Within r²SCAN, an O atom (bonded to 1 In, 1 Ga and 2 Zn; 2.53 Å from the defect) at an O vacancy holding one H (charge +1; as H on metal; the missing O was bonded to 2 Ga and 1 Zn; nearest metals Ga at 1.8 Å, Zn at 2.0 Å, Ga at 2.7 Å, Zn at 3.1 Å and Zn at 3.6 Å) in low-density a-InGaZnO4 model with ρ = 5.24 g·cm⁻³ (remark: such values missed their lab check; a learned potential made the glass; the sign means little, as η is near 1) is found to have a C_Q (e²qQ/h) of ¹⁷O of 1.03 MHz and an electric field gradient asymmetry parameter of 0.98.